First-principles data

Crystal	Space group	Case	Theory	Remark	Result
solid Ru(C5Me5)2	-	molecular crystal, space group Cmce, 2 formula units per primitive cell, hypothetical packing copied from the Fe analogue	rev-vdW-DF2	-	D_calc 1.398 g cm⁻³; length of the shortest crystallographic axis 10.164 Å; intermediate unit cell dimension 11.521 Å; largest unit cell dimension 15.078 Å; Γ-point frequency of the lowest optical branch 21 1/cm
diamond cubic Si	Fd-3m, no. 227	Sb–vacancy pair (E center) (V_Si–Sb_Si), charge 0, spin 1/2, about Cs symmetry, nucleus: Si with 3 Si at 2.36 to 2.50 Å, 3.67 Å from the atom with the most spin, mean of 2 alike	HSE	the ground state is unsure; the isotropic part lacks core polarization	A_iso(²⁹Si) -13.3 MHz; anisotropic part b of the silicon-29 hyperfine interaction (where A∥ = a + 2b) -1.20 MHz
baddeleyite (ZrO2)	-	complex formed by the H interstitial and the F interstitial (H_i–F_i), charge 0, C1 symmetry, local vibrational mode: the highest of 2, mainly a stretch of O-H	HSE06 at r2SCAN's lattice	the structure may be metastable in r2SCAN	harmonic frequency 3670 1/cm
Mg and Ge co-doped wurtzite AlN (25% and 25% of cation sites, respectively)	-	no applied stress, one SQS realization with cell contents Al24Mg12Ge12N48	r²SCAN	the same calculation in r2SCAN+rVV10 missed its lab check	ε∞,⊥ 4.55; ε∞ (E ∥ c) 4.72
c-BN	-	Ru incorporated on the B sublattice (Ru_B), charge state +1, free-carrier scattering neglected	PBEsol (partly with r2SCAN force constants) + T-matrix and Boltzmann transport	the same calculation in r2SCAN missed its lab check on dopants that give free carriers; the defect's scattering is probably a little low; from a small supercell, whose images affect the defect strongly	300 K lattice thermal conductivity at a defect density of 1E17 cm-3 862 W/mK; κL at 300 K with 1 × 10¹⁸ defects/cm³ 828 W/mK; lattice thermal conductivity at 300 K for a defect concentration of 1 × 10¹⁹ cm⁻³ 699 W/mK; lattice thermal conductivity at 300 K for a defect concentration of 1 × 10²⁰ cm⁻³ 354 W/mK; κ_lat(300 K) at a defect concentration of 1×10²¹ cm⁻³ 90.9 W/mK
the gas-phase dissociative electron attachment e⁻ + Si(NMe2)(OEt) → Si(NMe2)⁻ + OEt	-	-	CCSD(T)//ωB97X-D3(BJ)	not checked against measurements; a ground state's spin is unsure; a structure keeps a stray imaginary mode	minimum energy thermochemically required for the reaction at 0 K 4.48 eV
gaseous TiF(OH)2	-	name: fluorodihydroxotitanium	ωB97X-D3(BJ)	-	zero point energy (ZPE) 0.733 eV; minimum harmonic frequency ω_min 104 1/cm; highest vibrational frequency in the harmonic approximation 4009 1/cm
m-HfO2	-	Na incorporated on the Hf sublattice (Na_Hf), q = -2, S = 1/2, approximately C1 symmetry	r2SCAN on HSE06 geometries	this charge is never the stable one	net spin magnetization summed over all Hf sites -0.02 electrons; net spin magnetization summed over all Na sites 0.01 electrons; net spin magnetization summed over all O sites 1.01 electrons
bare Mo(110)	-	ordered monolayer of the thiol C12H10S (R-SH → RS* + ½ H2, R = biphenyl-4-yl)	rev-vdW-DF2	this kind of calculation missed its lab check	most favourable monolayer density in terms of energy per molecule (of 3.58, 4.09 and 4.77) 3.58 molecules/nm²
a-Ta2O5 (4.7 OH/nm²)	-	reaction [C4H9S]* + HfCl4 → Cl* + [C4H9S]HfCl3 at a full inhibitor layer of butanethiol (bound by BuSH + OH* → C4H9S* + H2O; 3.1 per nm²), A = 1.27 nm² per cell	HSE06-D3(BJ)//r2SCAN+rVV10	not checked against measurements; a lower path may exist; from a constrained structure, not a true saddle; one patch of a glass that a learned potential made; the products lie above the transition state; the slab has a lower form; the top may be a constrained point on the way into the layer	transition-state energy relative to the separated reactants -0.48 eV
the aqueous cleavage of the Si-N bond of Si(OH)3-NH2 (a cluster model of silicon nitride) by water (helped by HF)	-	3 further explicit waters, etchant at 1 mol/L, associative path	r2SCAN-D4/SMD//B3LYP-D4	this method missed its lab check; the change with temperature is unreliable; another path, with a much lower barrier, may be taken instead; ωB97M-V's Si-N barriers are far below those from measured etch rates	base-10 logarithm of the per-bond Eyring rate in s⁻¹ at 80 °C and an etchant concentration of 1 mol L⁻¹ 10.5
SiO2-covered Si(001) (model #2)	-	O atom (bonded to 2 Si at 1.63 to 1.65 Å with an angle of 143°; 4.8 Å from the defect's centre; 0.6 Å into the amorphous SiO2 from the interface) at a regular Si-Si bond with added S (charge 0; 1.6 Å into the Si from the interface) in a stack	r2SCAN ΔSCF on HSE06 geometries	atoms' shifts narrowly missed their lab check; one small model of the interface; the passivant doesn't stay bonded at the defect; the named bond stays whole, and another breaks	XPS binding-energy shift of O 1s from the same atom's defect-free value -0.11 eV